Calculated properties

## BaHBr₂ in P2/m, monoclinic, Sr_Ba (10-fold site), sublattice concentration 1/8
HSE06 hybrid DFT results
substitution energy: 0.51 eV

## Hf4ZrCu in P4/mmm, Ti substituting for Zr, 1 in 4
SOGGA results
remark: doubtful: it includes the strain energy of another functional's geometry
substitution energy: 0.24 eV

## LiCl₂ in P1̄, triclinic, Na_Li, sublattice concentration 1/8
vdW-DF-cx results
remark: doubtful: it includes the strain energy of another functional's geometry
substitution energy: 0.18 eV

## Ga₄Zn₃PtBa₂ in P4̄m2, tetragonal, Al_Pt, sublattice concentration 1/4
GGA-PBEsol results
remark: doubtful
substitution energy: 0.74 eV

## GaNi₂O₄ in I4₁/amd, tetragonal, Fe_Ga, sublattice concentration 1/4
GGA-PBEsol results
substitution energy: 2.03 eV

## InCuTe₂ in I4̄2d, tetragonal, Sc_Cu, sublattice concentration 1/8
HSE06 hybrid DFT results
remark: doubtful: it includes the strain energy of another functional's geometry
substitution energy: 0.22 eV

## WTe₂, Sb_Te in a sheet, sublattice concentration 1/24
r2SCAN meta-GGA results
remark: doubtful
substitution energy: 1.31 eV

## In₂AuBaGe in I4mm, tetragonal, Mg_In, sublattice concentration 1/10
HSE06 hybrid DFT results
remark: doubtful
substitution energy: -0.20 eV

## AgInZrTe3 in P-1, S substituting for Te (3-fold site), 1 in 18
r2SCAN meta-GGA results
substitution energy: -0.70 eV

## Ga₇P₃As₄ in R3, rhombohedral, Hg_Ga (site 3 of 3), sublattice concentration 1/14
r2SCAN+rVV10 results
remark: doubtful: it includes the strain energy of another functional's geometry
substitution energy: 2.09 eV

## Na₂KPO₃S in Cm, monoclinic, Sb_S, sublattice concentration 1/4
GGA-PBEsol results
substitution energy: 3.69 eV

## MoCs₂Br₆ in Fm3̄m, cubic, Te_Br, sublattice concentration 1/24
AM05 results
remark: doubtful: it includes the strain energy of another functional's geometry
substitution energy: 1.54 eV

## AgPt₃ in I4/mmm, tetragonal, Mg_Ag, sublattice concentration 1/8
HSE06 hybrid DFT results
substitution energy: -2.74 eV

## PbLaO₂Cl in P2₁/m, monoclinic, Ba_La, sublattice concentration 1/6
rMS-RPBEl results
remark: doubtful: it includes the strain energy of another functional's geometry
substitution energy: 3.36 eV

## ZnN₄H₈Cl₂ in C2/m, monoclinic, S_Cl, sublattice concentration 1/6
HSE06 hybrid DFT results
substitution energy: 3.04 eV

## rock-salt ScS in Fm3̄m, cubic, O_S, sublattice concentration 1/16
SOGGA results
substitution energy: -1.02 eV

## ordered Ta₀.₆₂₅Nb₀.₃₇₅C in P4/mmm, tetragonal, Hf_Ta (site 2 of 2), sublattice concentration 1/10
HSE06 hybrid DFT results
substitution energy: -0.73 eV

## IrB₃ in P6₃/mmc, hexagonal, Al_B (6-fold site), sublattice concentration 1/54
GGA-PBEsol results
substitution energy: 2.27 eV

## Ta4Mo5 in I4/mmm, Hf substituting for Ta, 1 in 12
rev-vdW-DF2 results
remark: doubtful: it includes the strain energy of another functional's geometry
substitution energy: 0.38 eV

## MoTi₂C₃ in Pnma, orthorhombic, Sc_Ti (site 1 of 2), sublattice concentration 1/16
GGA-PBEsol results
substitution energy: 0.60 eV

## TcSi in P213, Al substituting for Si, 1 in 16
r2SCAN meta-GGA results
substitution energy: 0.34 eV

## Ag₃ZrSc₄ in P4/mmm, tetragonal, Pt_Ag (14-fold site), sublattice concentration 1/12
HSE06 hybrid DFT results
substitution energy: -2.41 eV

## rock-salt InP, Si_In, sublattice concentration 1/16
optB88-vdW results
remark: doubtful: it includes the strain energy of another functional's geometry
substitution energy: 0.18 eV

## Ti4RuNi3Si4 in Pm, Sb substituting for Si (site 4 of 4), 1 in 8
PET-OMAD-S (machine-learned potential) results
substitution energy: 1.35 eV